Simulation summary

Al-site Zn near the a-Al$_2$O$_3$/a-InGa$_3$Zn$_2$O$_8$ interface, a-Al$_2$O$_3$ side, 0.2 Å from interface 2, site with 4 O nearest neighbors | HSE (remark: one site in one model; a metastable level; this method missed its lab check; includes rebonding) | vertical trap level E$_T$ − E$_V$(a-InGa$_3$Zn$_2$O$_8$) for charge 0 → -1: 3.31 eV | Franck-Condon relaxation energy in charge state -1 after the vertical transition from 0: 1.92 eV | configuration-coordinate difference ΔQ between the 0 and -1 charge states: 4.7 amu^½ Å